Mg2HfIr2Ag in P4/mmm by r2SCAN → electron-phonon resistivity at 300 K 9 uOhm cm
Ti3CN2 in Immm by r2SCAN → electron-phonon resistivity at 300 K 15 uOhm cm
orthorhombic VSi2 in Ccce by r2SCAN → electron-phonon resistivity at 300 K 66 uOhm cm; vs lab value: VSi2 (P6222): resistivity = 66.5 μΩ cm (293 K)
tetragonal Hf4Si3AsTe4 in P-42m by PBEsol → electron-phonon resistivity at 300 K 18 uOhm cm
rhombohedral ordered Li2MgGa0.5Al0.5 in R3m by r2SCAN → electron-phonon resistivity at 300 K 12 uOhm cm
rock salt DySb by r2SCAN → electron-phonon resistivity at 300 K 22 uOhm cm
Pt4HgZn3 in P4/mmm by r2SCAN → electron-phonon resistivity at 300 K 4 uOhm cm
orthorhombic ordered NaBa0.5Ca0.5Ta2O6 in Immm by r2SCAN → electron-phonon resistivity at 300 K 19 uOhm cm
Sc3Mg7N2 in R-3m by r2SCAN → electron-phonon resistivity at 300 K 14 uOhm cm
rhombohedral ZrN in R-3m by r2SCAN → electron-phonon resistivity at 300 K 32 uOhm cm; vs lab value: ZrN (fcc, Fm-3m): resistivity = 21 μΩ cm
orthorhombic V3NiB5 in Cmcm by r2SCAN → electron-phonon resistivity at 300 K 33 uOhm cm
rhombohedral Ti5Cd4C3 in R-3m by r2SCAN → electron-phonon resistivity at 300 K 17 uOhm cm